{"compound": "ordered Sn0.4Si0.6", "space_group": "C2/m", "system": "+3.6% shear, axes [001] and [010]", "method": "PBEsol", "energy relative to the unstrained cell [meV/atom]": 4.993, "shear stress [GPa]": 1.776}
{"compound": "CdO", "space_group": "F-43m", "system": "+1.5% biaxial strain in the (001) plane, other dimensions held", "method": "PBEsol", "energy relative to the unstrained cell [meV/atom]": 4.343, "mean in-plane stress, positive in tension [GPa]": 3.000}
{"compound": "TiVO4", "space_group": "Pc", "system": "biaxially strained by +1.5% in the (010) plane", "method": "PET-OMat-S (machine-learned potential)", "energy relative to the unstrained cell [meV/atom]": 4.131, "mean in-plane stress, positive in tension [GPa]": 4.126}
{"compound": "Sb4Se3S3", "space_group": "Pmn21", "system": "-2.4% biaxial strain in the (010) plane", "method": "PET-MAD-S 1.6+D3(BJ) (machine-learned potential)", "energy relative to the unstrained cell [meV/atom]": 6.274, "mean in-plane stress, positive in tension [GPa]": -1.590}
{"compound": "ordered CdSe0.625Te0.375", "space_group": "P3m1", "system": "biaxially strained by -2% in the (0001) plane", "method": "Stillinger-Weber (force field)", "energy relative to the unstrained cell [meV/atom]": 7.242, "mean in-plane stress, positive in tension [GPa]": -1.949}
{"compound": "β-Ge3N4", "space_group": "P63/m", "system": "+1% biaxial strain in the (0001) plane", "method": "PET-OMAD-S (machine-learned potential)", "energy relative to the unstrained cell [meV/atom]": 3.074, "mean in-plane stress, positive in tension [GPa]": 3.921}
{"compound": "beta-Ga2O3", "space_group": "C2/m", "system": "+3% uniaxial strain along [010], other dimensions held", "method": "PET-OMAD-S (machine-learned potential)", "energy relative to the unstrained cell [meV/atom]": 9.162, "uniaxial stress, positive in tension [GPa]": 8.890}
{"compound": "Sn2Ge3Se2Te3", "space_group": "Cm", "system": "biaxially strained by +1.5% in the (001) plane", "method": "PET-OMAD-S (machine-learned potential)", "energy relative to the unstrained cell [meV/atom]": 2.744, "mean in-plane stress, positive in tension [GPa]": 1.058}
{"compound": "Sn3Si3C4Ge2", "space_group": "Cm", "system": "biaxially strained by +1% in the (001) plane", "method": "PET-OMAD-S (machine-learned potential)", "energy relative to the unstrained cell [meV/atom]": 2.332, "mean in-plane stress, positive in tension [GPa]": 2.233}
{"compound": "Ga2TeSe", "space_group": "P-6m2", "system": "+1% uniaxial strain along [11-20]", "method": "PBE+D3(BJ)", "energy relative to the unstrained cell [meV/atom]": 0.544, "uniaxial stress, positive in tension [GPa]": 0.715}
{"compound": "Bi2Te3", "space_group": "R-3m", "system": "biaxially strained by +0.75% in the (0001) plane", "method": "PET-OMat-S+D3(BJ) (machine-learned potential)", "energy relative to the unstrained cell [meV/atom]": 0.629, "mean in-plane stress, positive in tension [GPa]": 0.387}
{"compound": "RbCdF3", "space_group": "Pm-3m", "system": "-2.25% biaxial strain in the (110) plane, other dimensions held", "method": "WC", "energy relative to the unstrained cell [meV/atom]": 8.531, "mean in-plane stress, positive in tension [GPa]": -3.668}
{"compound": "Zr2TiMoSi8", "space_group": "P2", "system": "ε_[100] = +1%, uniaxial", "method": "PET-OMat-S (machine-learned potential)", "energy relative to the unstrained cell [meV/atom]": 0.995, "uniaxial stress, positive in tension [GPa]": 2.095}
{"compound": "Pd3Cu", "space_group": "Cmmm", "system": "biaxially strained by -0.8% in the (001) plane", "method": "PET-OMAD-S (machine-learned potential)", "energy relative to the unstrained cell [meV/atom]": 1.496, "mean in-plane stress, positive in tension [GPa]": -2.174}
{"compound": "CaZrC4", "space_group": "P-1", "system": "(001)-plane biaxial strain: +3.6%, cell clamped out of plane", "method": "LDA", "remark": "doubtful: it includes the strain energy of another functional's geometry", "energy relative to the unstrained cell [meV/atom]": 45.68}
{"compound": "Sn3GeSi2N8", "space_group": "C2", "system": "ε_[010] = -0.8%, uniaxial", "method": "PET-OMAD-S (machine-learned potential)", "energy relative to the unstrained cell [meV/atom]": 0.217, "uniaxial stress, positive in tension [GPa]": -0.735}
{"compound": "GaAlN2", "space_group": "P3m1", "system": "+2% biaxial strain in the (0001) plane", "method": "PBE", "energy relative to the unstrained cell [meV/atom]": 11.16, "mean in-plane stress, positive in tension [GPa]": 7.766}
{"compound": "PtNi3Cu2Al4", "space_group": "P3m1", "system": "+1% biaxial strain in the (10-10) plane, other dimensions held", "method": "EAM (force field)", "energy relative to the unstrained cell [meV/atom]": 1.689, "mean in-plane stress, positive in tension [GPa]": 1.808}
{"compound": "BiSbS3", "system": "sheet, +1.5% uniaxial strain in its plane, at right angles to a shortest lattice vector", "method": "PBE", "energy relative to the unstrained cell [meV/atom]": 1.311, "uniaxial stress, positive in tension [N/m]": 1.028}
{"compound": "Ir2Pd", "space_group": "I4/mmm", "system": "biaxially strained by -0.8% in the (001) plane", "method": "PET-OMat-S (machine-learned potential)", "energy relative to the unstrained cell [meV/atom]": 2.398, "mean in-plane stress, positive in tension [GPa]": -3.331}
{"compound": "ordered Hf0.5Zr0.5O2", "space_group": "P-4m2", "system": "+4.5% shear, axes [001] and [110]", "method": "MACE-MPA-0+D3(BJ) (machine-learned potential)", "energy relative to the unstrained cell [meV/atom]": 0.594, "shear stress [GPa]": 0.440}
{"compound": "4H-Ge", "space_group": "P63/mmc", "system": "+2.4% biaxial strain in the (0001) plane", "method": "PET-OMat-S (machine-learned potential)", "energy relative to the unstrained cell [meV/atom]": 11.18, "mean in-plane stress, positive in tension [GPa]": 2.975}
{"compound": "ordered Hg0.8Zn0.2Te", "space_group": "I-4m2", "system": "biaxially strained by +2.25% in the (110) plane", "method": "PET-OMAD-S (machine-learned potential)", "energy relative to the unstrained cell [meV/atom]": 3.924, "mean in-plane stress, positive in tension [GPa]": 0.814}
{"compound": "In4Al2As3Sb3", "space_group": "P3m1", "system": "ε_[11-20] = +1.6%, uniaxial", "method": "PBEsol", "energy relative to the unstrained cell [meV/atom]": 1.412, "uniaxial stress, positive in tension [GPa]": 1.026}
{"compound": "Pb3Se2Te", "space_group": "C2/m", "system": "biaxially strained by -1% in the (001) plane", "method": "PET-OMat-S (machine-learned potential)", "energy relative to the unstrained cell [meV/atom]": 1.305, "mean in-plane stress, positive in tension [GPa]": -0.656}
{"compound": "LaY4N5", "space_group": "R-3m", "system": "-1% biaxial strain in the (0001) plane", "method": "r²SCAN", "energy relative to the unstrained cell [meV/atom]": 3.383, "mean in-plane stress, positive in tension [GPa]": -3.567}
{"compound": "CaSe2", "space_group": "I4/mmm", "system": "ε_[001] = +3%, uniaxial", "method": "PBE+D3(BJ)", "energy relative to the unstrained cell [meV/atom]": 2.573, "uniaxial stress, positive in tension [GPa]": 1.061}
{"compound": "GeSi4C4Sn", "space_group": "Imm2", "system": "biaxially strained by -1.5% in the (001) plane", "method": "PET-OMat-S (machine-learned potential)", "energy relative to the unstrained cell [meV/atom]": 4.494, "mean in-plane stress, positive in tension [GPa]": -3.606}
{"compound": "Zr3NbC4", "space_group": "R-3m", "system": "biaxially strained by -1% in the (0001) plane", "method": "PET-OMat-S (machine-learned potential)", "energy relative to the unstrained cell [meV/atom]": 3.843, "mean in-plane stress, positive in tension [GPa]": -4.948}
{"compound": "Fe4Co3Ni", "space_group": "I4/mmm", "system": "+2.4% biaxial strain in the (100) plane", "method": "EAM (force field)", "energy relative to the unstrained cell [meV/atom]": 12.36, "mean in-plane stress, positive in tension [GPa]": 6.839}
{"compound": "Ge2PBr", "system": "2D form, both in-plane lattice constants changed by -2%", "method": "PBEsol", "energy relative to the unstrained cell [meV/atom]": 4.902, "mean in-plane stress, positive in tension [N/m]": -1.980}
{"compound": "In9Ga3Se6TeS5", "space_group": "P31m", "system": "biaxially strained by -1% in the (0001) plane", "method": "PET-OMAD-S+D3(BJ) (machine-learned potential)", "energy relative to the unstrained cell [meV/atom]": 1.450, "mean in-plane stress, positive in tension [GPa]": -0.940}